crystal, method, remark, per-path rate constant for hopping along the foot of the step at 25 °C [s⁻¹], per-path rate constant for hopping along the foot of the step at 100 °C [s⁻¹], per-path rate constant for hopping along the foot of the step at 250 °C [s⁻¹], per-path rate constant for hopping along the foot of the step at 400 °C [s⁻¹]
"a single Rh adatom at a B step (with a triangular microfacet), with Ti in every second site of its edge, of Rh(111)", transition-state theory on r²SCAN+rVV10 with PBEsol's prefactor, "this method missed its lab check on barriers; the adatom is metastable, as it's lower once it enters or rearranges the surface; the slab's magnetism may be an artefact; the added element's arrangement is assumed", 250, 23000, 4e+06, 6.9e+07
"a single Mo adatom at a close-packed step, with Al in every second site of its edge, of Mo(110)", transition-state theory on PBEsol with r²SCAN+rVV10's prefactor, "the same calculation in r2SCAN+rVV10 missed its lab check on barriers; the adatom is metastable, as it's lower once it enters or rearranges the surface; the added element's arrangement is assumed", 0.42, 150, 120000, 4.8e+06
single Au adatom at an A step (with a square microfacet) of Co(0001), transition-state theory on r²SCAN+rVV10 with RPBE's prefactor, this method missed its lab check on barriers, 2.5e+07, 2.4e+08, 3.1e+09, 1.3e+10
single Ir adatom at a close-packed step of Cu(100), transition-state theory on PBEsol with r²SCAN+rVV10's prefactor, "the same calculation in r2SCAN+rVV10 missed its lab check on barriers; the adatom is metastable, as it's lower once it enters or rearranges the surface", 220, 23000, 4.9e+06, 9.4e+07
single Ag adatom at a B-type step on Ag(111), transition-state theory on PBEsol with r²SCAN+rVV10's prefactor, the same calculation in r2SCAN+rVV10 missed its lab check on barriers, 2.7e+06, 3.9e+07, 8.2e+08, 4.4e+09
a single Ti adatom at an A step (with a square microfacet) of Ni(111), transition-state theory on RPBE, the same calculation in r2SCAN+rVV10 missed its lab check on barriers, 4.1e+07, 4.1e+08, 5.6e+09, 2.4e+10
single Ru adatom at a square-microfaceted A step of Ru(0001) whose edge has Ta in every third site, transition-state theory on r²SCAN+rVV10 with PBEsol's prefactor, this method missed its lab check on barriers; the slab's magnetism may be an artefact; the added element's arrangement is assumed, 2.5e-05, 0.078, 750, 120000
single Pt adatom at a B-type step on Pt(111), transition-state theory on PBEsol, the same calculation in r2SCAN+rVV10 missed its lab check on barriers, 0.18, 75, 70000, 3.1e+06
"single Ir adatom at an A-type step on Ir(111) with 50% Ta in the edge row, at every other site", transition-state theory on r²SCAN+rVV10, this method missed its lab check on barriers; the added element's arrangement is assumed, 3.6e-11, 1.6e-06, 0.30, 250
single Ru adatom at a close-packed step of W(110), transition-state theory on PBEsol with r²SCAN+rVV10's prefactor, the same calculation in r2SCAN+rVV10 missed its lab check on barriers, 3.5, 880, 480000, 1.6e+07
a single Ir adatom at a close-packed step of Ta(110), transition-state theory on r²SCAN+rVV10 with PBEsol's prefactor, this method missed its lab check on barriers; the slab's magnetism may be an artefact, 3.0, 670, 320000, 9.9e+06